## RhPdP in F-43m
r²SCAN results
Bader volume averaged over Rh sites: 15.7 Å3
Bader volume averaged over Pd sites: 15.4 Å3
Bader volume averaged over P sites: 12.5 Å3

## CsIn3O5 in Pnma
r2SCAN shifted to the HSE06 gap results
refractive index n (λ → ∞): 1.94
high-frequency dielectric constant ε_∞: 3.78
refractive index at 589 nm: 2.00
long-wavelength Δn: 0.047
double refraction for 589 nm light: 0.044
Abbe number V_d: 22

## TaRuAs in P-6m2
r²SCAN results
density of states at the Fermi level: 0.20 per eV per atom

## Cu3RhO6 in R3
r²SCAN results
bandgap pressure coefficient α_P: 4.4 meV/GPa
calculated band gap volume deformation potential: -0.92 eV
calculated direct-gap volume deformation potential a_V: -0.59 eV
logarithmic volume derivative of the magnetic moment: 0.07
bulk modulus −V(∂P/∂V): 209 GPa

## LiRh2Zn3 in Cmmm
r²SCAN results
unscreened plasma frequency: 4.78 eV
root-mean-square Fermi velocity: 6.85 ×10⁵ m/s
resistivity–mean free path product (ρλ): 15.6 ×10⁻¹⁶ Ω m²
minimum plasma energy ħω_p: 4.38 eV
maximum plasma energy ħω_p: 5.43 eV
figure of merit ρλ along the optimal transport axis: 13.2 ×10⁻¹⁶ Ω m²

## In2GeS in I-42d
r2SCAN+rVV10 results
elastic stiffness constant C11: 69.9 GPa
elastic stiffness constant C12: 47.4 GPa
elastic stiffness constant C13: 44.2 GPa
elastic stiffness constant C33: 78.4 GPa
elastic stiffness constant C44: 31.2 GPa
elastic stiffness constant C66: 34.0 GPa

## Rb3Ce3ThSe8 in R-3m
r2SCAN+rVV10 results
E_hull: 22 meV per atom
energy of cohesion: 4.90 eV atom⁻¹
ρ: 4.88 g/cc
heat of formation with spin-orbit effects included: -2.000 eV atom⁻¹

## CoRhIr in P3m1
r²SCAN results
unscreened plasma frequency: 6.33 eV
root-mean-square Fermi velocity: 3.98 ×10⁵ m/s
resistivity–mean free path product (ρλ): 5.89 ×10⁻¹⁶ Ω m²
minimum plasma energy ħω_p: 3.69 eV
maximum plasma energy ħω_p: 7.30 eV
figure of merit ρλ along the optimal transport axis: 4.70 ×10⁻¹⁶ Ω m²

## Sc5TaIr6 in Immm
r²SCAN results
electric field gradient V_zz at Ta: -4.15 ×10²¹ V/m²
(V_xx − V_yy)/V_zz at the Ta site: 0.47
magnitude of the Ta quadrupole coupling constant: 318 MHz
highest-frequency Ta NQR line: 66.7 MHz

## Ti6BiSb in Amm2
r²SCAN results
bulk elastic modulus: 110 GPa

## CaRhP2O7 in Imma
r²SCAN results
electric field gradient V_zz at Ca: -2.88 ×10²¹ V/m²
(V_xx − V_yy)/V_zz at the Ca site: 0.86
magnitude of the Ca quadrupole coupling constant: 2.84 MHz
highest-frequency Ca NQR line: 0.561 MHz
electric field gradient V_zz at Rh: 6.71 ×10²¹ V/m²
(V_xx − V_yy)/V_zz at the Rh site: 0.56

## TlAuUSe3 in Cmcm
r2SCAN+rVV10 results
E_hull: 0.0 meV per atom
energy of cohesion: 4.31 eV atom⁻¹
ρ: 9.17 g/cc
heat of formation with spin-orbit effects included: -0.898 eV atom⁻¹